When CsO12P3Th2 [C2/c, no. 15] is calculated with DFT-r2SCAN, the ΔEf is -3.13 eV per atom.
We ran DFT-r2SCAN on Mn4NbP2 [P42/mnm, no. 136] and found that its ΔEf is -0.48 eV per atom.
We ran DFT-r2SCAN on Cr4K8N2O24U [P-1, no. 2] and found that its ΔEf is -1.97 eV per atom.
We ran r2SCAN+U on Cr2Cu5O10 [P-1, no. 2] and found that its ΔEf is -1.16 eV per atom.
We ran DFT-r2SCAN on Al2Ge2O7 [C2/m] and found that its ΔEf is -2.38 eV per atom.
When Cu2Pd8Zr [C2/m, no. 12] is calculated with DFT-r2SCAN, the ΔEf is -0.36 eV per atom.
When CuIn3Sr4 [Pmm2, no. 25] is calculated with DFT-r2SCAN, the ΔEf is -0.39 eV per atom.
When GaGe5LaMn6 [Amm2, no. 38] is calculated with DFT-r2SCAN, the ΔEf is -0.26 eV per atom.
We ran r2SCAN+rVV10 on BrI2Zr [Cmcm, no. 63] and found that its ΔEf is -1.26 eV per atom.
When HfRu3Ta2 [P4/mmm, no. 123] is calculated with DFT-r2SCAN, the ΔEf is -0.51 eV per atom.
When Ti3Pd2 [P4/mmm] is calculated with DFT-r2SCAN, the ΔEf is -0.44 eV per atom.
We ran r2SCAN+U+rVV10 on Al2Br2I6Ti [C2/m, no. 12] and found that its ΔEf is -0.94 eV per atom.
We ran r2SCAN+rVV10 on AsCsLiNa [P21/m, no. 11] and found that its ΔEf is -0.60 eV per atom.
When AgMn3S8Sn2 [R3m, no. 160] is calculated with DFT-r2SCAN, the ΔEf is -0.66 eV per atom.
When BaSr3Cl8 [I4/mmm] is calculated with r2SCAN+rVV10, the ΔEf is -2.94 eV per atom.
We ran r2SCAN+U+rVV10 on Br12Ni5Pd [C2/m, no. 12] and found that its ΔEf is -0.61 eV per atom.
When CoHf2Zr [P4/mmm, no. 123] is calculated with DFT-r2SCAN, the ΔEf is -0.16 eV per atom.
We ran DFT-r2SCAN on C15 Laves phase CeRh2 and found that its ΔEf is -0.75 eV per atom.
When KLiVCl6 [C2] is calculated with r2SCAN+U+rVV10, the ΔEf is -1.64 eV per atom.
When F5GdK2 [Pnma, no. 62] is calculated with DFT-r2SCAN, the ΔEf is -3.72 eV per atom.
When CsHgKS2 [Cmme, no. 67] is calculated with r2SCAN+rVV10, the ΔEf is -0.98 eV per atom.
We ran DFT-r2SCAN on Pb2CoPaS5 [Cmc21] and found that its ΔEf is -1.04 eV per atom.
When BaIn6Ir [P4/mmm, no. 123] is calculated with DFT-r2SCAN, the ΔEf is -0.41 eV per atom.
We ran DFT-r2SCAN on Ag5HfMg4 [P4/mmm, no. 123] and found that its ΔEf is -0.15 eV per atom.
When Au2Ti3Zn4 [C2/m, no. 12] is calculated with DFT-r2SCAN, the ΔEf is -0.34 eV per atom.
When AgRhSr [Imma, no. 74] is calculated with DFT-r2SCAN, the ΔEf is -0.23 eV per atom.
We ran r2SCAN+rVV10 on C12H16Te2 [P21, no. 4] and found that its ΔEf is 0.10 eV per atom.
When CuTi4Zn3 [P4/mmm, no. 123] is calculated with DFT-r2SCAN, the ΔEf is -0.21 eV per atom.
When BaSr2Ga [Cmcm] is calculated with DFT-r2SCAN, the ΔEf is -0.24 eV per atom.
We ran DFT-r2SCAN on Fe7Ga12 [P-1, no. 2] and found that its ΔEf is -0.06 eV per atom.
When BiO6Rb3Sr2 [C2/m, no. 12] is calculated with DFT-r2SCAN, the ΔEf is -1.95 eV per atom.
We ran r2SCAN+rVV10 on K2ReCl4F2 [I4/mmm] and found that its ΔEf is -1.99 eV per atom.